Simulation summary

SevenNet-0 (machine-learned potential) predicts that the point defect Ga_In in InIr₈La₃ (R3m, #160) (1 out of 4) has an energy of substitution of 0.24 eV.
r²SCAN+SOC predicts that Cr₄MoHf (F4̄3m, #216) has a density of states N(E) averaged over approximately EF ± 0.4 eV of 0.984 states/eV per atom.
DFT-r2SCAN predicts that Cu substituting for Pt (site 2 of 3) in Pt3Al (P4/mbm) (1 in 24) has an energy of substitution of 0.19 eV.
DFT-r2SCAN predicts that the point defect Au_Ag (site 3 of 4) in Cu₅Ag₄ (P3m1, #156) (x_Au = 6.25%) has a density of states N(E) averaged over approximately EF ± 0.4 eV of 0.268 states/eV per atom.
revM06 predicts that V substituting for Zn in ZnTe (F-43m) (25% V) has a net magnetic moment of the simulation cell (spin only) of 3 μB and a maximum site-projected spin moment of 2.681 μB.
OFR2 predicts that the point defect W_Nb in Ru₃Nb₂Ca (P4/mmm, #123) (1 out of 8) (remark: doubtful: it includes the strain energy of another functional's geometry) has an energy of substitution of 1.17 eV.
DFT-HSE06 predicts that the point defect Nb_V (site 2 of 2) in MoV₂HfO₁₀ (Pmn2₁, #31) (1 out of 4) has a computed largest gap near EF of 3.573 eV and a computed gap between the highest occupied and lowest unoccupied levels of 3.573 eV.
PET-OMAD-S (machine-learned potential) predicts that Sc₃AsSe₂ (C2/m, #12) has a Hill shear modulus of 48.41 GPa, a VRH-averaged elastic modulus E of 122.3 GPa, a Poisson's ratio (Voigt–Reuss–Hill average) of 0.264, a polycrystalline longitudinal elastic wave velocity vl of 5.401 km/s, a shear sound speed (polycrystalline) of 3.061 km/s and a θD^el of 375.2 K.
DFT-r2SCAN gives the point defect Fe_Cu (site 1 of 2) in Cu₂Ti (P6₃/mmc, #194) (1 out of 24) a cell parameter a of 4.859 Å, a lattice parameter c of 7.902 Å, an average of the 6 shortest interatomic distances from the doping site of 2.428 Å and a ΔV_atom/V_atom of 0.249 %.
optPBE-vdW gives AuTi₁₀Sb₅ (C2, #5) a density of states N(E) averaged over approximately EF ± 0.4 eV of 0.982 states/eV per atom.
r²SCAN+SOC gives a neutral Si vacancy (next to 8 Mo and 2 Si) in NbVMo8Si6 (C2) (32-atom cell, from the pure elements) (remark: doubtful: it includes the strain energy of another functional's geometry) a formation energy E_f of 2.38 eV.
DFT-PBEsol predicts that Ru substituting for V in NbVO5 (Pnma) (1 in 4) has a computed largest gap near EF of 0.984 eV and a computed gap between the highest occupied and lowest unoccupied levels of 0.000 eV.
DFT-r2SCAN gives a (100)-oriented slab of Pt₈Ti (thickness ≈ 8 Å, Rh substituted for the outermost Pt) a density of states N(E) averaged over approximately EF ± 0.2 eV of 1.377 states/eV per atom.
N12 predicts that PdHfSb (P6̄2m, #189) has an average volume per atom of 18.8 Å³ per atom.
r²SCAN+rVV10 gives a Mn₂V₆Ti(100) slab (C2/m, #12) (d_slab = 8.8 Å) a WF of 4.20 eV.
DFT-r2SCAN predicts that the point defect Si_C in AuIrSr₂C (P4/mmm, #123) (1 out of 6) has an energy of substitution of 1.23 eV.
HSEsol gives a SnCs₂Cl₄Br₂(100) slab (I4/mmm, #139) (d_slab = 15.0 Å) a computed Eg^dir of 3.509 eV.
TPSS predicts that CaSrBa₂Te₄ (P2/m, #10) has a computed band gap of 1.61 eV.
DFT-r2SCAN predicts that a GaPtBa(001) slab (P2₁3, #198) (d_slab = 10.2 Å) has a density of states N(E) averaged over approximately EF ± 0.2 eV of 0.453 states/eV per atom.
DFT (LDA) gives a neutral C interstitial in MgNi2Al (Fm-3m) (32-atom cell) a density of states N(E) averaged over approximately EF ± 0.4 eV of 0.466 states/eV per atom.
HISS gives the point defect V_Si (q = 0) (site 6 of 10) in Sn₃GeSi₁₀ (Cm, #8) (supercell of 42 atoms) a density of states N(E) averaged over approximately EF ± 0.4 eV of 0.156 states/eV per atom.
PET-OMat-S (machine-learned potential) gives Ag₃Cu₅Ti (Imm2, #44) a θD^el of 239.2 K.
DFT-HSE06 gives a neutral Ti vacancy in TiCu2Sb (P4/mmm) (32-atom cell, from the pure elements) (remark: doubtful: it includes the strain energy of another functional's geometry) a formation energy E_f of 1.35 eV.
HSE06+D3(BJ) gives Sb substituting for Te in HfTiSe3Te (P3m1) (1 in 4) a density of states N(E) averaged over approximately EF ± 0.4 eV of 0.258 states/eV per atom.
DFT-PBEsol gives MoZr₂HfC₄ (R3m, #160) a density of states N(E) averaged over approximately EF ± 0.4 eV of 0.262 states/eV per atom.
optB88-vdW gives the point defect Li_Mg (next to 1 Au, 8 Mg and 3 Pt) in Au₂Pt₂Mg₇ (Imm2, #44) (x_Li = 2.86%) a density of states N(E) averaged over approximately EF ± 0.4 eV of 0.338 states/eV per atom.
r²SCAN+rVV10 predicts that Ga substituting for Si (site 2 of 3) in Sn3Si5Ge8 (I-4) (1 in 10) has an energy of substitution of 0.05 eV.
DFT-r2SCAN predicts that the (100) surface of BiPO4 (Cmcm) (3.5 Å film) has an ionization potential (IP) of 7.55 eV.
PET-OMat-S (machine-learned potential) gives Pt₂NiRh₂₁ (Immm, #71) a shear sound speed (polycrystalline) of 3.233 km/s and a θD^el of 443.6 K.
DFT (LDA) predicts that a sheet of In3Ga3SeTe5 (Cm) (2 layers) (remark: doubtful) has an ionization potential (IP) of 5.09 eV.
DFT-HSE06 gives Zr substituting for Cu in SrCuO2 (Cmcm) (1 in 8) (remark: doubtful: the cells may differ in a second way, such as a distortion that only some of them made, so their differences needn't come from the stated change) a density of states N(E) averaged over approximately EF ± 0.4 eV of 0.120 states/eV per atom.
DFT-r2SCAN predicts that GaTa₄B (P4/mcc, #124) has a cell parameter a of 6.037 Å, a lattice parameter c of 4.993 Å, a crystallographic density Dx of 14.68 g/cc, a mean nearest-neighbour (NN) spacing of 2.446 Å and a separation of the closest pair of atoms of 2.435 Å.